Simulation summary

We ran r²SCAN on Mo1 Nb1 O7 Sc1 (R3, no. 146) and found that its ρ is 2.77 g/cc, its signed distance to the hull of all other phases (positive above) is 83 meV/atom and its cohesive energy of the solid is 6.37 eV atom⁻¹.

We ran r2SCAN+U on Mn6 O12 W1 (R-3, no. 148) and found that its ρ is 5.67 g/cc and its signed distance to the hull of all other phases (positive above) is 67 meV/atom.

When Cd1 Te1 is calculated with HSE06 with spin-orbit coupling, the direct–fundamental bandgap difference ΔE_g in HSE06 with SOC is 0.00 eV.

When H2 Hf1 O6 P2 (P-3m1, no. 164) is calculated with r2SCAN+rVV10, the volume per atom is 12.2 Å^3/atom.

We ran HSE on Br2 Cs1 I1 Pb1 (P4/mmm, no. 123) and found that its computed band gap is 1.86 eV.

We ran r2SCAN+rVV10 on Bi1 Cs1 Rb2 (F-43m, no. 216) and found that its magnetization M is 0.00 μ_B/atom.

When Ac1 Al1 F6 (R-3m, no. 166) (gap: HSE06, wavelength: 150, thickness: 500) is calculated with r2SCAN+rVV10, the computed Kane energy E_P of the lowest direct interband transition is 0.00 eV.

When Ca1 Hg2 I2 (P-3m1, no. 164) is calculated with DD-RSH-CAM with spin-orbit coupling, the computed bandgap difference (lowest direct − fundamental, DD-RSH-CAM) is 1.01 eV.

When F4 Mn1 Ni1 (P21/c, no. 14) is calculated with r2SCAN+U, the largest atomic magnetic moment is 4.25 μB, the μ_0M_s is 0.53 T and the energetic preference for ferromagnetism over the lowest-lying alternative ordering is -17 meV per magnetic atom.

We ran GGA-PBE on Pt1 Sn3 Sr1 (I4mm, no. 107) and found that its E_form is -0.60 eV atom⁻¹.

When B5 Ho24 Ni15 (P3, no. 143) is calculated with a learned potential, on a structure that the potential relaxed and DFT didn't, the MLIP-relaxed volume (no DFT relaxation) is 19.69 Å^3/atom, the formation energy from a machine-learning potential on its own relaxed structure without DFT relaxation is -0.334 eV atom⁻¹ and the MLIP energy above competing phases (MLIP-relaxed structure, no DFT relaxation) is 91 meV/atom.

When Hf4Cr3Al5 (P-6m2) is calculated with r²SCAN, the ρ is 8.35 g/cc, the signed distance to the hull of all other phases (positive above) is 66 meV/atom, the cohesive energy of the solid is 4.78 eV atom⁻¹ and the total DOS at the Fermi energy is 0.60 per eV per atom.